Calculated properties

Calculations on a neutral native sulfur interstitial (S_i) in ordered Hg0.75Zn0.25S [P-43m, cubic] (32-atom cell, from the pure elements) with r²SCAN yield a defect formation energy of 1.46 eV. Calculations on a (010) slab of CrLaOSe2 [C2/m, monoclinic] (7.7 Å film) with r²SCAN yield an electron affinity of 3.54 eV. With SevenNet-0 (machine-learned potential), we obtain for Pb3SnLa4O4 [I4mm, tetragonal] a volume of 24.9 Å³/atom. Calculations on tin replacing germanium (Sn_Ge) (next to 1 Ge, 3 Pd and 5 Zr) in PdZr2Ge2 [C2/m, monoclinic] (1 in 12) with vdW-DF-C09 yield a density of states within about 0.4 eV of the Fermi level of 0.514 states/eV per atom. Calculations on hafnium replacing bismuth (Hf_Bi) in kawazulite (Bi2Te2Se) (1 in 14) with PET-OMat-S+D3(BJ) (machine-learned potential) yield a substitution energy of -1.47 eV. Calculations on cadmium replacing gallium (Cd_Ga) in GaV4C2 [Cmcm, orthorhombic] (1 in 6) with LDA yield a density of states within about 0.4 eV of the Fermi level of 0.658 states/eV per atom. With PBEsol, we obtain for a (110) slab of Ga6CrLa2 [Fm-3m, cubic] (9.4 Å film) (remark: not the ground state) a density of states within about 0.2 eV of the Fermi level of 0.608 states/eV per atom, a spin polarisation near the Fermi level of 5.61 % and a largest spin moment on one atom of 3.260 μB. With r²SCAN, we obtain for ruthenium replacing iron (Ru_Fe) (site 2 of 2) in BiFe2CaO6 [R3, rhombohedral] (1 in 8) a lattice constant a of 5.496 Å, a lattice constant c of 13.48 Å, a mean distance from the doped site to its 6 nearest neighbours of 1.952 Å and a change in volume per atom of 2.288 %. Calculations on a (010) slab of Mo5V6Ti [Cmmm, orthorhombic] (19.4 Å film) with HSEsol yield a density of states within about 0.2 eV of the Fermi level of 0.793 states/eV per atom. With PBEsol+D3(BJ), we obtain for zinc-blende AlP [F-43m] a longitudinal speed of sound in a polycrystal of 7.949 km/s, a transverse speed of sound in a polycrystal of 4.351 km/s and an elastic Debye temperature of 532.3 K. Measurements on it find a Debye temperature of 687 K (300 K). With HSEsol, we obtain for the (11-20) surface of Ti4SiC2S [P-6m2] (4.6 Å film) (remark: doubtful: it includes the strain energy of another functional's geometry) a surface energy of 2.60 J/m2. Calculations on Al2AgTi [I-4m2, tetragonal] with EAM (force field) (remark: doubtful: it relaxed to a cell whose proportions differ from the given one's by over 8%) yield an elastic constant C44 of 29.19 GPa, a Poisson's ratio (Hill average) of 0.385, a longitudinal speed of sound in a polycrystal of 4.653 km/s, a transverse speed of sound in a polycrystal of 2.011 km/s and an elastic Debye temperature of 261.4 K. Calculations on a neutral vacancy on the lithium sublattice (V_Li) (site 2 of 2) in InLi2NaF6 [R3, rhombohedral] (40-atom cell) with vdW-DF2 yield a net spin moment of the cell of 1 μB and a largest spin moment on one atom of 0.073 μB. Calculations on a (001) slab of MnCu4Te4 [I-42m, tetragonal] (17.7 Å film) with HSE06 yield a work function of 4.86 eV. With HSEsol, we obtain for a (10-10) slab of Ni3Mg2As [P63/mmc, hexagonal] (4.3 Å film) (remark: doubtful: it includes the strain energy of another functional's geometry) a surface energy of 1.68 J/m2. Calculations on AlMg4Ca5 [P4/mmm, tetragonal] with PET-OMat-S (machine-learned potential) yield an elastic constant C44 of 27.22 GPa and a Poisson's ratio (Hill average) of 0.269. Calculations on the (010) surface of CdZnSeTe [Cc] (17.2 Å film) with PBEsol yield an ionization energy of 5.39 eV. Calculations on a (001) slab of LaScO3 (lanthanum scandate) [P21/m, monoclinic] (12.8 Å film) with LDA (remark: doubtful: it includes the strain energy of another functional's geometry) yield a surface energy of 0.69 J/m2. With LDA, we obtain for a neutral vacancy on the phosphorus sublattice (V_P) in MnRbP [P4/nmm, tetragonal] (24-atom cell) (remark: doubtful: the run may have ended in a false, metastable or unconverged electronic or spin state) a density of states within about 0.4 eV of the Fermi level of 0.748 states/eV per atom, a spin polarisation near the Fermi level of -35.76 %, a net spin moment of the cell of 16.42 μB and a largest spin moment on one atom of 2.774 μB. With PBEsol, we obtain for tin replacing gallium (Sn_Ga) (next to 1 Ga and 3 Te) in a sheet of ordered GaTe0.5S0.5 (1 in 18) (remark: doubtful) a net spin moment of the cell of 0.481 μB and a largest spin moment on one atom of 0.046 μB. With PBEsol, we obtain for neutral antisite selenium on the germanium sublattice (Se_Ge) (next to 1 S) in Ge6SSeTe4 [Pm, monoclinic] (24-atom cell) a calculated gap between filled and empty levels of 0.000 eV. With BEEF-vdW, we obtain for antimony replacing sulfur (Sb_S) (next to 2 Be) in ZnHgBeS3 [Imm2, orthorhombic] (1 in 15) a net spin moment of the cell of 0.999 μB and a largest spin moment on one atom of 0.170 μB. Calculations on a (110) slab of GaCuPdIr [F-43m, cubic] (10.6 Å film) with HISS yield a calculated band gap of 0.00 eV. Calculations on a (110) slab of Al2InNi3 [P4/mmm, tetragonal] (8.3 Å film) with PBEsol yield a density of states within about 0.2 eV of the Fermi level of 0.491 states/eV per atom.